Formula  Symmetry  Method  Formation enthalpy [eV per atom]
Ba2CrKMo2O9  P-3m1  DFT-r2SCAN  -2.6
Ac3Os  R-3  DFT-r2SCAN  -0.1
Ta5As4Se  P-6m2  DFT-PBEsol  -0.6
La8Mg2P3S6  R-3m  r2SCAN+rVV10  -2.1